NaLiPu2Br8 (P2/m); r2SCAN+rVV10; nearest neighbours (Li–Br) 2.74 Å; nearest neighbours (Pu–Br) 2.82 Å; nearest neighbours (Na–Br) 2.92 Å
RbGa3I4 (Cmmm); r2SCAN+rVV10; volume 38.1 Å³ per atom
Cs4AgAu3 (Pmm2); DFT-r2SCAN; electrons per atom (filled shells, Cs 5p) 6.0; band centre from the Fermi level (filled shells, Cs 5p) -10.16 eV; electrons per atom (filled shells, Ag 4d) 9.9; band centre from the Fermi level (filled shells, Ag 4d) -4.30 eV; electrons per atom (filled shells, Au 5d) 9.9; band centre from the Fermi level (filled shells, Au 5d) -3.68 eV
C7H13InO2 (P-1); r2SCAN+rVV10; energy above hull 166 meV/atom; cohesive energy 4.31 eV/atom; density 1.89 g/cm³
Ru2AlGe (P4/mmm); DFT-r2SCAN; mean interband ε2 from 800 to 2500 nm 5.1
C18H20N4NiO6 (P-1); r2SCAN+rVV10 shifted to the HSE06 gap; onset of direct absorption at 1 per μm 4.82 eV; computed onset above band gap 0.33 eV; onset of direct absorption at 10 per μm 5.26 eV; direct absorption at 589 nm 0.00 per μm; efficiency of an ideal solar cell 0.5 μm thick by direct absorption 0.0 %
Mg3(TeO3)2Cl2 (C2/m); r2SCAN+rVV10; mean Bader basin volume (Mg) 5.3 Å³; mean Bader basin volume (Te) 20.5 Å³; mean Bader basin volume (Cl) 34.4 Å³; mean Bader basin volume (O) 16.0 Å³
K2Pu2HfSe6 (C2/m); r2SCAN+rVV10; nearest neighbours (Hf–Se) 2.69 Å; nearest neighbours (Pu–Se) 2.91 Å; nearest neighbours (K–Se) 3.26 Å
CuCr2WO8 (Cmmm); r2SCAN+U; sunlight absorbed by an opaque piece 75 %; daylight through a 10 nm film 73 %; width of hyperbolic range 0.00 eV; mean interband ε2 from 800 to 2500 nm 7.6
SrY2Te4 (P2/m); r2SCAN+rVV10; hole mass (along a) 0.28 m_e; hole mass (along b) 0.53 m_e; hole mass (normal to the ab plane) 1.5 m_e
Au13Ga5 (Pm); DFT-r2SCAN; nearest neighbours (Au–Ga) 2.64 Å; nearest neighbours (Au–Au) 2.82 Å
Sc4In3Si (Pmm2); DFT-r2SCAN; interband ε2 (3 eV) 8.5; interband ε2 (5 eV) 14
Y4GaCTe (Cmcm); DFT-r2SCAN; absorption of a small sphere in water (400 to 700 nm) 20 μm²/μm³; absorption of a small sphere in water (700 to 1350 nm) 6.6 μm²/μm³
YCo3Sn2 (P6/mmm); DFT-r2SCAN; mean Bader basin volume (Y) 16.5 Å³; mean Bader basin volume (Co) 16.3 Å³; mean Bader basin volume (Sn) 19.8 Å³
Pb(SH)Br (C2/m); r2SCAN+rVV10; quadrupole coupling size (Br) 82.1 MHz; highest NQR line (Br) 41.0 MHz
Zn(OH)2 (P212121); DFT-r2SCAN; gap slope with pressure 29.4 meV/GPa; computed gap slope with log volume -1.28 eV; computed least direct gap slope with log volume -1.28 eV; hydrostatic bulk modulus 43.4 GPa